Formula; Symmetry; Theory; Result
CuC12N4H8Br2; P-1, No. 2; r2SCAN+rVV10; "3d-projected electron count per Cu site in the occupied bands 9.4; band center ε_3d − E_VBM of occupied Cu states -2.19 eV; 2p-projected electron count per C site in the occupied bands 2.6; band center ε_2p − E_VBM of occupied C states -5.74 eV; 2p-projected electron count per N site in the occupied bands 3.4; band center ε_2p − E_VBM of occupied N states -4.60 eV"
Cu3InSe4; I-42m, No. 121; DFT (r2SCAN); "3d-projected electron count per Cu site in the occupied bands 9.6; normalized first moment of the occupied Cu 3d projected density of states about EF -2.32 eV; 5s-projected electron count per In site in the occupied bands 1.1; normalized first moment of the occupied In 5s projected density of states about EF -6.17 eV; 5p-projected electron count per In site in the occupied bands 1.6; 4p-projected electron count per Se site in the occupied bands 4.7"
AuTe2S; P-1, No. 2; r2SCAN+rVV10; "3p-projected electron count per S site in the occupied bands 4.5; normalized first moment of the occupied S 3p projected density of states about EF -3.02 eV"
GdLuCu2O2Te2; P4mm, No. 99; DFT (r2SCAN); "4f-projected electron count per Lu site in the occupied bands 14; band center ε_4f − E_VBM of occupied Lu states -5.14 eV; 3d-projected electron count per Cu site in the occupied bands 9.8; band center ε_3d − E_VBM of occupied Cu states -2.55 eV; 2p-projected electron count per O site in the occupied bands 4.9; band center ε_2p − E_VBM of occupied O states -4.79 eV"
BaPdIn; Pbcm, No. 57; DFT (r2SCAN); "5p-projected electron count per In site in the occupied bands 2.4; normalized first moment of the occupied In 5p projected density of states about EF -2.24 eV"
YRuRhSn; F-43m, No. 216; DFT (r2SCAN); "5s-projected electron count per Sn site in the occupied bands 1.2; normalized first moment of the occupied Sn 5s projected density of states about EF -8.51 eV; 5p-projected electron count per Sn site in the occupied bands 2.6; normalized first moment of the occupied Sn 5p projected density of states about EF -3.84 eV"
Nd5Si3C; P63/mcm; DFT (r2SCAN); "5d-projected electron count per Nd site in the occupied bands 2.0; 3p-projected electron count per Si site in the occupied bands 3.1; normalized first moment of the occupied Si 3p projected density of states about EF -1.37 eV; 2p-projected electron count per C site in the occupied bands 3.1; normalized first moment of the occupied C 2p projected density of states about EF -1.36 eV"
YbAu2In4; P2_1/m, No. 11; DFT (r2SCAN); "5d-projected electron count per Yb site in the occupied bands 1.9; normalized first moment of the occupied Yb 5d projected density of states about EF -3.67 eV; 4f-projected electron count per Yb site in the occupied bands 13.8; normalized first moment of the occupied Yb 4f projected density of states about EF -0.34 eV; 5d-projected electron count per Au site in the occupied bands 9.5; normalized first moment of the occupied Au 5d projected density of states about EF -5.27 eV"
Y2Au3Sn2; R-3m; DFT (r2SCAN); "4d-projected electron count per Y site in the occupied bands 2.2; normalized first moment of the occupied Y 4d projected density of states about EF -2.98 eV; 5d-projected electron count per Au site in the occupied bands 9.6; normalized first moment of the occupied Au 5d projected density of states about EF -5.20 eV; 5s-projected electron count per Sn site in the occupied bands 1.5; normalized first moment of the occupied Sn 5s projected density of states about EF -7.96 eV"
Y2S6O21; P-1, No. 2; DFT (r2SCAN); "4d-projected electron count per Y site in the occupied bands 1.1; band center ε_4d − E_VBM of occupied Y states -4.71 eV; 3p-projected electron count per S site in the occupied bands 1.3; band center ε_3p − E_VBM of occupied S states -6.41 eV; 2p-projected electron count per O site in the occupied bands 4.8; band center ε_2p − E_VBM of occupied O states -2.98 eV"
Mg3VAu12; P4/mmm, No. 123; DFT (r2SCAN); "3d-projected electron count per V site in the occupied bands 3.8; normalized first moment of the occupied V 3d projected density of states about EF -1.20 eV; 5d-projected electron count per Au site in the occupied bands 9.8; normalized first moment of the occupied Au 5d projected density of states about EF -4.79 eV"
La2Sc2Sb2P; I4/mmm, No. 139; r2SCAN+rVV10; "5s-projected electron count per Sb site in the occupied bands 1.6; normalized first moment of the occupied Sb 5s projected density of states about EF -9.64 eV; 5p-projected electron count per Sb site in the occupied bands 3.9; normalized first moment of the occupied Sb 5p projected density of states about EF -2.85 eV; 3p-projected electron count per P site in the occupied bands 3.8; normalized first moment of the occupied P 3p projected density of states about EF -3.81 eV"
Y4Co3In16; P4/mmm, No. 123; DFT (r2SCAN); "5p-projected electron count per In site in the occupied bands 2.1; normalized first moment of the occupied In 5p projected density of states about EF -3.30 eV"
Cs2CoPt2Se4; Fmmm; r2SCAN+rVV10; "4p-projected electron count per Se site in the occupied bands 4.6; band center ε_4p − E_VBM of occupied Se states -3.62 eV"
RbCdBrCl2; P4/mmm, No. 123; r2SCAN+rVV10; "4p-projected electron count per Rb site in the occupied bands 6.0; band center ε_4p − E_VBM of occupied Rb states -9.17 eV; 4d-projected electron count per Cd site in the occupied bands 10; band center ε_4d − E_VBM of occupied Cd states -7.05 eV; 4p-projected electron count per Br site in the occupied bands 5.7; band center ε_4p − E_VBM of occupied Br states -1.18 eV"
SrPbZn2F8; I-4; DFT (r2SCAN); "6s-projected electron count per Pb site in the occupied bands 1.9; band center ε_6s − E_VBM of occupied Pb states -4.01 eV; 6p-projected electron count per Pb site in the occupied bands 0.6; band center ε_6p − E_VBM of occupied Pb states -3.42 eV; 3d-projected electron count per Zn site in the occupied bands 9.9; band center ε_3d − E_VBM of occupied Zn states -3.41 eV"